DFT results

crystal & symmetry & case & functional & remark & result \\
\hline
Ni6In2N & P4/mmm & neutral In vacancy, 36-atom cell & r²SCAN & - & density of states N(E) averaged over approximately E$_{F}$ ± 0.4 eV 0.780 states/eV per atom \\
W4Mo3 & R3m & - & r2SCAN+SOC & - & density of states N(E) averaged over approximately E$_{F}$ ± 0.4 eV 0.485 states/eV per atom \\
AlCu$_{2}$IrSc$_{4}$ & R$\bar{3}$m & zirconium substituting for scandium (next to 3 Al, 4 Cu, 1 Ir and 6 Sc), 1 out of 16 & HSE & - & density of states N(E) averaged over approximately E$_{F}$ ± 0.4 eV 0.488 states/eV per atom \\
Al$_{2}$Cu$_{3}$Ti & P6$_{3}$/mmc & silicon substituting for aluminum, 1 out of 12 & HSEsol & - & density of states N(E) averaged over approximately E$_{F}$ ± 0.4 eV 0.356 states/eV per atom \\
Al$_{3}$Ca$_{2}$MgPt$_{4}$ & P$\bar{4}$m2 & neutral vacancy on the platinum sublattice (site 3 of 3), periodic cell with 40 atoms & BEEF-vdW & - & density of states N(E) averaged over approximately E$_{F}$ ± 0.4 eV 0.448 states/eV per atom \\
AgCu$_{2}$Pd$_{6}$V$_{3}$ & Cmmm & - & GGA-PBEsol & - & density of states N(E) averaged over approximately E$_{F}$ ± 0.4 eV 0.857 states/eV per atom; E$_{mix}$ (ref. VPd$_{2}$Ag and VPd$_{2}$Cu, both P4/mmm) 14.24 meV atom⁻¹ \\
InNi$_{2}$Np$_{2}$ & P4/mbm & - & GAM & not the ground state & density of states N(E) averaged over approximately E$_{F}$ ± 0.4 eV 2.486 states/eV per atom; spin polarisation in the vicinity of the Fermi level 75.14 %; largest atomic spin magnetic moment 3.967 μB \\
Co$_{3}$Cr & P6$_{3}$/mmc & - & GGA-PBEsol & doubtful & density of states N(E) averaged over approximately E$_{F}$ ± 0.4 eV 1.073 states/eV per atom; spin polarisation in the vicinity of the Fermi level -10.39 %; largest atomic spin magnetic moment 0.803 μB \\